DFT results

[r2SCAN meta-GGA] Ir2Ga3 [P-4c2]: root-mean-square Fermi velocity = 3.43 10⁵ m/s